Calculated properties

Compound & Space group & System & Method & Remark & Result \\
\hline
Zr$_8$N$_3$O$_2$ & C2/m & Hf$_\text{Zr}$ (next to 2 N and 2 O), site fraction 1/16 & GGA-PBEsol & - & mean density of states in a window of roughly ±0.4 eV centred on E$_F$ 0.519 states/eV per atom \\
SnPd$_5$ & R32 & - & GGA-PBEsol & - & mean density of states in a window of roughly ±0.4 eV centred on E$_F$ 0.756 states/eV per atom; G$_H$ 51.84 GPa; VRH Young's modulus 142.4 GPa; elastic modulus C$_{11}$ 271.3 GPa; elastic modulus C$_{12}$ 167.1 GPa; elastic modulus C$_{13}$ 131.4 GPa \\
Ti & P6/mmm & Bi$_\text{Ti}$ (11-fold site), site fraction 1/36 & GGA-PBEsol & - & mean density of states in a window of roughly ±0.4 eV centred on E$_F$ 1.197 states/eV per atom \\
SnSc$_3$O & Pm$\bar{3}$m & V$_\text{Sc}^{0}$, 35-atom supercell & HSE & - & mean density of states in a window of roughly ±0.4 eV centred on E$_F$ 0.719 states/eV per atom \\
RuCo8S8 & I4/mmm & Cl substituting for S (4-fold site), 1 in 16 & r²SCAN & - & mean density of states in a window of roughly ±0.4 eV centred on E$_F$ 0.532 states/eV per atom \\
GaCo$_2$Y$_2$ & P4/mbm & Co$_\text{Ga}^{0}$, 30-atom supercell & BEEF-vdW & doubtful & mean density of states in a window of roughly ±0.4 eV centred on E$_F$ 0.981 states/eV per atom; degree of spin polarisation around E$_F$ 3.27 %; net spin magnetic moment per cell 1.047 Bohr magnetons; maximum spin magnetic moment on a single atom 1.719 Bohr magnetons \\
Sn$_2$TaS$_3$Se$_3$ & P3m1 & Br$_\text{Se}$ (site 1 of 3), x_Br = 16.7% & rev-vdW-DF2 & - & mean density of states in a window of roughly ±0.4 eV centred on E$_F$ 0.335 states/eV per atom \\
BeCu$_2$GeSe$_3$Te & Cm & - & vdW-DF3-opt2 & - & mean density of states in a window of roughly ±0.4 eV centred on E$_F$ 0.217 states/eV per atom \\